First-principles data

| crystal | symmetry | case | theory | remark | result |
|---|---|---|---|---|---|
| CaLaAl4 | F-43m | - | PBEsol | - | atomic volume 21.4 Å³ per atom |
| Zn2BaO3 | Immm | - | vdW-DF-cx | without LO-TO splitting | highest phonon wavenumber at q = 0 (without LO–TO splitting) 541 cm-1 |
| ordered Sr0.5Ca0.5CrO4 | I-4m2 | - | PET-OMAD-S (machine-learned potential) | - | Voigt–Reuss–Hill shear modulus 24.87 GPa; Young's modulus (Voigt–Reuss–Hill average) 66.50 GPa; c11 125.3 GPa; c12 20.23 GPa; c13 40.08 GPa; c33 175.0 GPa |
| Sc4RuCo | P4/mmm | +1.5% biaxial strain in the (001) plane | PBEsol | - | N(E) within ~0.2 eV of E_F 0.749 states/eV per atom; spin polarization near E_F -1.79 %; largest on-site spin moment 0.705 μ_B; energy difference ΔE with respect to the unstrained lattice 4.532 meV per atom; half-trace of the in-plane stress tensor (compression negative) 2.408 GPa |
| CH7Ga3O | P-1 | - | r2SCAN+D3(BJ) | - | formation enthalpy 0.09 eV atom⁻¹ |
| PbCd2SnS4 | Pmmm | - | PBEsol | - | atomic volume 22.0 Å³ per atom |
| La5AuS8 | I-4 | - | M05-2X | - | theoretical energy gap 4.06 eV |
| MnGeF4 | R-3m | - | r2SCAN+rVV10 | - | electron effective mass 0.67 m_0 |